Within MACE-MPA-0 (machine-learned potential), As3O4I (P4/mmm) (remark: without LO-TO splitting) is found to have a highest phonon wavenumber at q = 0 (without LO–TO splitting) of 495 cm^-1.
Ni1 Si1 V1 (C2/m) was studied in DFT (PBEsol), where its V/N equals 12.0 Å^3/atom.
Within r2SCAN+D4, Al1 B1 Ga4 N6 (R3) (under 4 GPa) is found to have a V/N of 9.9 Å^3/atom.
As1 Cd1 Ga1 S1 (R3m) was studied in DFT (PBEsol) (remark: without LO-TO splitting), where its highest phonon wavenumber at q = 0 (without LO–TO splitting) equals 309 cm^-1.
LaYAgAl (P4mm) (on the lattice of LaYAgZn) was studied in DFT (LDA), where its electronic DOS in a window of about ±0.2 eV centered on the Fermi energy equals 0.810 states/eV per atom and its mean Fermi speed equals 2.763 10⁵ m/s.
Within hybrid DFT (HSE06), Cd1 O6 Si1 Y2 (R-3) is found to have an E_form of -2.84 eV per atom.
Mg2 S1 Se3 Zn2 (R3m) was studied in HISS+SOC, where its calculated energy band gap equals 3.04 eV.
Si4 Sn1 (I-4m2) (constrained to the GeSi4 lattice) was studied in hybrid DFT (HSE06), where its calculated energy band gap equals 0.49 eV.